DFT results

PBEsol predicts that intermetallic IrNi3 [P4/mmm] (remark: without LO-TO splitting) has a highest zone-center phonon frequency of 277 cm⁻¹.